Simulation summary

## SeTe (Cmcm, orthorhombic)
r2SCAN+rVV10 results
(ρλ)_max (worst transport axis): 9.66 ×10⁻¹⁶ Ω m²

## Pd₂Pt₃Y (P6/mmm, hexagonal)
r²SCAN results
(ρλ)_max (worst transport axis): 13.2 ×10⁻¹⁶ Ω m²

## AlNi₂ (C2/m, monoclinic)
r²SCAN results
(ρλ)_max (worst transport axis): 22.5 ×10⁻¹⁶ Ω m²

## BaTbMn2O6 (Cmmm)
r2SCAN+U results
(ρλ)_max (worst transport axis): 35.0 ×10⁻¹⁶ Ω m²
current spin polarization: 100 %